DFT results

Task: estimate the PBEsol on r²SCAN geometries result for Cu dissolved in molybdenum monophosphide (space group P-6m2, #187) (rich limits from the elemental reference phases or the onset of spontaneous vacancy formation, neglecting secondary compound phases) (remark: the same calculation in r2SCAN missed its lab check).
Answer: equilibrium E_a for P-vacancy-assisted diffusion from the ground-state site, Mo-rich 3.62 eV and activation energy for P-vacancy-mediated diffusion at equilibrium under P-rich conditions, referenced to the most stable site 6.86 eV